Computed values

## the bcc Mo(110) / about 4 Å of melt-quenched MoO2 / bcc Mo(110) junction, the lowest in energy of 3 small samples, listed from the bottom up, close-packed rows parallel
PBEsol + Landauer transport results
remark: the same calculation in r2SCAN missed its lab check on sharp joins of pure metals; a learned potential made the glass; the film has reacted with the leads
specific resistance: 3.24 fΩ m²
mean electron reflection probability: 79.5 %
Landauer conductance per area: 0.2456 ×10¹⁵ S/m²

## glassy AlN, reaction Al-N + NH3 → Al-NH2 + H-N of one molecule with one Al-N bond, for one 1.84 Å Al–N linkage taken as typical, its attacked Al having 4 bonds to N and its outgoing N bridging 4 Al at 85°, 126° and 129° to the linkage
PBE0-D3(BJ) on r2SCAN+rVV10 geometries results
remark: barely checked against measurements; a learned potential made the glass; other bonds change too; probably about 0.2 eV too low, to judge by coupled cluster on molecules; the search is unsure in glasses with a metal; the attacked bond doesn't fully break
activation barrier (from the molecule's lowest state beside the bond): 0.79 eV

## amorphous In-Zn oxide (In:Zn = 1:3), Zn atom (neighbours O at 2.04, 2.04, 2.07 and 2.08 Å; H at 1.68 Å; nearest metal Zn at 2.72 Å; 1.68 Å from the defect) at interstitial H (charge -1; as H on metal; nearest metals Zn at 1.7 Å, Zn at 1.7 Å, Zn at 2.6 Å, In at 3.0 Å and Zn at 3.1 Å)
LAK ΔSCF on r2SCAN geometries results
remark: not checked against measurements; a learned potential made the glass; usually not the lowest form at this charge; includes a lasting rearrangement of the glass; without the cell's charged background, about 0.2 eV higher per unit of positive charge
core-level Zn 2p binding-energy shift (relative to its element's mean in the defect-free film): -0.30 eV

## α-cristobalite SiO2(101) with 4.9 single silanols per nm², reaction O-H* + Zr(NMe2)4 → O-Zr(NMe2)3* + HNMe2 (first ligand exchange), 1.63 nm² cell
ωB97M-V//r2SCAN+rVV10 results
remark: r2SCAN+rVV10 missed its lab check on barriers; no saddle was found; the barrier from the intact adsorbed state is unknown
overall barrier (largest rise from any state to a later one, desorption included): 1.00 eV

## bare Ir(111), surface Ir atom (bonded to 9 Ir, and to Hf of the adsorbate; level with the adsorbate-free surface's top heavy atom) beside intact adsorbed HfI4, coverage 0.98 per nm²
RPBE ΔSCF on r2SCAN+rVV10 geometries results
remark: its lab check passed, but had no case like this; partly dissociated, with a bond stretched by over 18%; at best metastable, as a reacted form is lower
core-level Ir 4f7/2 binding energy (from the Fermi level, calibrated to one measured line): 60.51 eV
core-level Ir 4f7/2 binding-energy shift (relative to the substrate's own line): -0.30 eV

## Mo(N(CH3)2)4 adsorbed on Mo(110) precovered with 11.4 H per nm², lateral cell area: 1.75 nm²
rev-vdW-DF2 results
remark: this method missed its lab check on clean surfaces
adsorption energy (negative if bound): -2.92 eV

## hydrogenated amorphous silicon carbonitride (SiCN:H) with 21% H (modelled as Si46N32C26H28), reaction Si-N + H2O → Si-OH + H-N of one molecule with one Si-N bond, mean over 3 typical bonds
r2SCAN on r2SCAN+rVV10 geometries results
remark: barely checked against measurements; the glass is a bond-switching model; this glass's gap and easiest reactions may be those of defects; probably about 0.2 eV too low, to judge by coupled cluster on molecules; many such bonds gave no path; at some sites the attacked bond doesn't fully break; at some sites a higher saddle may lie on the way; at some sites it includes the molecule's move from another atom, where it may react more easily
activation barrier (from the molecule's lowest state beside the bond): 1.81 eV

## B-Ta2O5 (C2/c), P on O's site, on the 8f site with 2 Ta neighbours at a mean 1.92 Å
DD-RSH-CAM results
distance from the P atom to its nearest neighbour, O (charge +7): 1.52 Å
displacement of the P atom from the lattice site (charge +7): 1.91 Å
distance from the P atom to its nearest neighbour, O (charge +5): 1.54 Å
displacement of the P atom from the lattice site (charge +5): 1.53 Å
distance from the P atom to its nearest neighbour, O (charge +3): 1.59 Å
displacement of the P atom from the lattice site (charge +3): 1.41 Å